Computed values

Q: What does DFT-HSE06 give for Sr5Ca3Ru2N8 (P1) (remark: doubtful: the cell and its end members may not have kept one structure)?
A: The energy of mixing from Ca4RuN4 and Sr4RuN4 in the P-1 structure is 1.154 meV/atom.